Simulation summary

## LiCaCuAl (F-43m)
PBEsol results
density: 3.24 g/cc
decomposition energy (negative if stable): 72 meV per atom
electronic DOS g(E<sub>F</sub>): 0.62 per eV per atom

## Ba2ZrSe2S2 (I4/mmm)
vdW-DF3-opt2 results
density: 4.86 g/cc
decomposition energy (negative if stable): -21 meV per atom

## rhombohedral Pt<sub>3</sub>Au (R-3m)
r2SCAN results
density: 20.55 g/cc
decomposition energy (negative if stable): 23 meV per atom
cohesive energy E<sub>c</sub>: 5.09 eV/atom
electronic DOS g(E<sub>F</sub>): 1.32 per eV per atom

## Ba2MgIr2 (C2/m)
r2SCAN+rVV10 results
density: 8.47 g/cc
decomposition energy (negative if stable): 245 meV per atom
cohesive energy E<sub>c</sub>: 4.33 eV/atom
electronic DOS g(E<sub>F</sub>): 0.43 per eV per atom

## rhombohedral Na<sub>3</sub>AuRu<sub>4</sub>O<sub>12</sub> (R3)
r2SCAN results
density: 5.80 g/cc
cohesive energy E<sub>c</sub>: 4.48 eV/atom

## monoclinic Ir<sub>4</sub>GaGe<sub>3</sub> (Pm)
PBEsol results
density: 14.16 g/cc
electronic DOS g(E<sub>F</sub>): 0.54 per eV per atom

## cubic Nb<sub>6</sub>RhGa (Pm-3)
r2SCAN results
density: 8.86 g/cc
decomposition energy (negative if stable): 17 meV per atom
cohesive energy E<sub>c</sub>: 6.15 eV/atom
electronic DOS g(E<sub>F</sub>): 1.08 per eV per atom

## triclinic LuY<sub>2</sub>CuO<sub>6</sub> (P-1)
r2SCAN results
density: 6.71 g/cc
decomposition energy (negative if stable): 25 meV per atom
cohesive energy E<sub>c</sub>: 6.41 eV/atom